First-principles data

We ran transition-state theory on r2SCAN+rVV10 on the reaction O-H* + HfCp(OMe)3 → O-Hf(OMe)3* + CpH (HfCp(OMe)3 = (cyclopentadienyl)trimethoxohafnium) on SiOCH model surface of methylated a-SiO2 (2.8 Si-CH3/nm², 1.4 OH/nm²) (1.45 nm² supercell, gas pressure 10 Pa) (remark: this method missed its lab check on sticking probabilities; one patch of a glass that a learned potential made; the slab may have a lower form; with estimated vibrations) and found that its log10 of the frequency factor for reaction of the adsorbed molecule in s⁻¹ at 250 °C is 13.1 and its base-10 logarithm of the unimolecular rate constant from the adsorbed state in s⁻¹ at 250 °C is 4.7.

We ran HSE06 ΔSCF on r2SCAN geometries on a Ga atom (with a share of the trapped electrons; neighbours O at 1.92, 1.94 and 1.94 Å; nearest metal Zn at 2.48 Å; 3.1 Å from the defect) at interstitial H (charge -1; as a hydroxyl; nearest metals Ga at 2.4 Å, Ga at 2.5 Å, Zn at 2.8 Å, Ga at 2.9 Å and Ga at 3.1 Å) in amorphous InGaZnO4 (remark: not checked against measurements; a learned potential made the glass; metals trap two of the electrons, and in HSE06 such forms are almost never as stable as charge +1; without the cell's charged background, about 0.2 eV higher per unit of positive charge) and found that its gallium 2p core-level binding energy minus its mean value in the film without defects is -0.65 eV.